{"compound": "orthorhombic Mg3V2O8", "space_group": "Cmce, no. 64", "system": "vanadium-site germanium (Ge_V), 1/4 substitution", "method": "N12", "total spin moment per cell [μB]": 1, "largest local spin magnetic moment μ_spin [μB]": 0.284}
{"compound": "Rb3LuP2O8", "space_group": "P-3m1", "system": "neutral Rb vacancy (7-fold site), 42-atom cell, from the pure elements", "method": "PBEsol", "E_f [eV]": 4.1}
{"compound": "MgCd2Se3", "space_group": "C2/m", "system": "(100) surface, 11.8 Å film", "method": "r²SCAN", "E_vac − E_CBM [eV]": 4.1}
{"compound": "monoclinic Hf3SnSe8", "space_group": "P2/m, no. 10", "system": "neutral tin-on-selenium antisite (Sn_Se) (site 2 of 3), 24-atom cell, chemical potentials of the pure elements", "method": "r2SCAN+D3(BJ)", "E_f [eV]": 2.0}